DFT results

Within LAK on r²SCAN geometries, an O atom (bonded to 2 Ga at 1.77 to 1.80 Å) in Ga₂O₃ (amorphous) (defect-free, quenched sample 1) (remark: such values missed their lab check; a learned potential made the glass) is found to have a quadrupole coupling C_Q of ¹⁷O of -6.94 MHz. Within RPBE//rev-vdW-DF2, Zn(C₂H₅)₂ adsorbed on the Mo(110) surface precovered with 10.7 × 10^14 F atoms/cm² (1.12 nm² cell) (remark: the same calculation in rev-vdW-DF2 missed its lab check on clean surfaces; the layer rearranges into a higher form than its reference, and a lower one may exist; an adsorbed state may be short-lived; it may split as it lands; the layer has a lower arrangement that the search missed) is found to have a change in adsorption energy from the clean surface (positive if weaker) of 0.40 eV. Within vdW-DF2, phenol adsorbed on bare Ir(111) (coverage 0.98 per nm², intact) is found to have a shortest bond from adsorbate C to surface Ir of 2.27 Å. Within r²SCAN + transition-state theory, interstitial H in amorphous In-Ga-Zn-O with an In:Ga:Zn atomic ratio of 2:3:1 (mean over samples) (remark: a learned potential made the glass; the activation energy is too high, to judge by measurements) is found to have an activation energy of the defect's diffusivity (charge +1, 100 to 400 °C) of 1.32 eV. Within HSE06 on r²SCAN geometries, an O atom (bonded to 3 In and 1 Zn; 3.24 Å from the defect) at interstitial H (charge -1; as H on metal; nearest metals In at 1.7 Å, Ga at 1.9 Å, Zn at 2.9 Å, Ga at 3.0 Å and Ga at 3.2 Å) in amorphous In-Ga-Zn oxide (In:Ga:Zn = 3:1:2) (remark: such values missed their lab check; a learned potential made the glass; usually not the lowest form at this charge) is found to have a quadrupole coupling C_Q of ¹⁷O of -1.81 MHz. Within DFT (r2SCAN), a rhodium substitutional (RhSi) in diamond cubic Si (net spin 1 μB at charge 0 and 0 μB at charge -1) (remark: such values missed their lab check) is found to have a relaxation energy (charge 0, from the geometry of charge -1) of 0.16 eV, a Huang Rhys factor (charge 0, from the geometry of charge -1) of 9.9, an effective phonon energy (charge 0, along the 0/-1 configuration coordinate) of 17 meV, a relaxation energy (charge -1, from the geometry of charge 0) of 0.15 eV, a Huang Rhys factor (charge -1, from the geometry of charge 0) of 8.8 and an effective phonon energy (charge -1, along the 0/-1 configuration coordinate) of 17 meV. The reaction [C4H10O3P]H* + MoO2Cl2 → [C4H10O3P]MoOCl2(OH)* at a full inhibitor layer of butylphosphonic acid (bound by BuPO3H2 → PC4H10O3* + ½ H2; 5.4 per nm²) on bare W(110) (1.48 nm² cell, gas at 10 Pa) was studied in transition-state theory on rev-vdW-DF2//r²SCAN+rVV10 (remark: not checked against measurements; with estimated vibrations), where its log10 of the reverse rate constant in s⁻¹ (400 °C) equals 11.2. Within RPBE//rev-vdW-DF2, the reaction cyclo[CH(SiCl)CHCHCHCH]* → cyclo[CH(Si)CHCHCHCH]* + Cl* on Si-terminated PtSi(011) (axes b < a < c) (remark: not checked against measurements) is found to have a reaction energy (each species adsorbed separately) of -0.32 eV. a vacuum-separated HfO₂ (110) slab containing 6 cation planes and constructed from the tetragonal structure (space group P42/nmc) (indexed on a 3.6 × 3.6 × 5.2 Å cell, with 1 NH3 taken up on each face per 26 Å² cell) was studied in r²SCAN on r²SCAN+rVV10 geometries (remark: not checked against measurements), where its energy of the crystal that it was cut from relative to the bulk monoclinic (P21/c) phase equals 147.5 meV per cation. A C atom (bonded to 3 H and C) of intact adsorbed BuOH on bare TiN(100) (coverage 0.86 per nm²) was studied in RPBE ΔSCF on r²SCAN+rVV10 geometries (remark: its lab check passed, but had no case like this; the hole is probably overscreened in this small cell), where its core-level C 1s binding energy (from the Fermi level, calibrated to one measured line) equals 286.14 eV. Within RPBE ΔSCF on r²SCAN+rVV10 geometries, a C atom (bonded to 3 H and In) of intact adsorbed InMe3 on pristine RuAl(110) (coverage 1.00 per nm²) (remark: its lab check passed, but had no case like this; at best metastable, as a reacted form is lower) is found to have a core-level C 1s binding energy (from the Fermi level, calibrated to one measured line) of 283.19 eV. Within transition-state theory on CCSD(T)//PBE0-D3(BJ) with Lindemann falloff, the gas-phase reaction Al(CH3CH(CH2)CH3)2Cp → Al(CH3CH(CH2)CH3)(CH3)Cp + CH3CHCH2 (remark: the same calculation in ωB97M-V missed its lab check on main-group rates; a bond opens before this saddle, over an unknown barrier) is found to have a log10 of an upper bound on the rate constant in s⁻¹ (300 °C, in 100 Pa of N2) of -4.1.